compound; space group; theory; electron MFP at 300 K [nm]
BaPt2; Fd-3m; phonons alone in PBEsol, at 300 K; 8.1
CoRhAl2; Fm-3m; phonons alone in PBEsol, at 300 K; 54.8
L10 PtZn; -; phonons alone in r²SCAN, at 300 K; 36.8
LuScRuPt; F-43m; phonons alone in PBEsol, at 300 K; 45.0
PdCu2Zn; P4/mmm; phonons alone in PBEsol, at 300 K; 31.6
CaPtSi3; I4mm; phonons alone in PBEsol, at 300 K; 8.3
Ta2WRu; Fm-3m; phonons alone in PBEsol, at 300 K; 30.8
zirconium diarsenide; P4/nmm; phonons alone in PBEsol, at 300 K; 8.1